{"formula": "α-cristobalite SiO2(101) with 4.9 single silanols per nm²", "case": "band of the O-H stretch of OH bonded to Si (one mode per cell) at the reacting site after the step Hf-O-H* + ZnEt2 → Hf-O-ZnEt* + C2H6 (earlier: HfCl4 binds at O-H and loses Cl as HCl, then H2O replaces the grafted group's Cl with OH, releasing HCl (three times)), 1.6 nm² cell", "xc": "rev-vdW-DF2", "remark": "not checked against measurements; the product may have lower forms", "IR band intensity per simulation cell (electric field along the surface normal) [km/mol]": 2.6}
{"formula": "clean Si(001)-2×1", "case": "band of the antisymmetric deformation of SiH3 bonded to Si (2 modes per cell) at the reacting site after the step SiH4(g) → SiH3* + H* (at the two atoms of one dimer (bare Si and bare Si)), 2.4 nm² cell", "xc": "GGA-PBEsol", "remark": "not checked against measurements; the product may have lower forms", "IR band intensity per simulation cell (electric field along the surface normal) [km/mol]": 2.7}
{"formula": "amorphous Si3N4 with surface NH2 (4.3 nm⁻²) and NH (4.3 nm⁻²)", "case": "band of the bend of NH bonded to Hf and Si (mixed with the Si-N stretch of NH bonded to Hf and Si; Hf-N stretch of NH bonded to Hf and Si; one mode per cell) at the reacting site after the step N-H* + HfCl4 → N-HfCl3* + HCl, cell covering 1.2 square nanometres", "xc": "rev-vdW-DF2", "remark": "not checked against measurements; one small patch, and a learned potential made the glass; the product may have lower forms", "IR band intensity per simulation cell (electric field along the surface normal) [km/mol]": 140}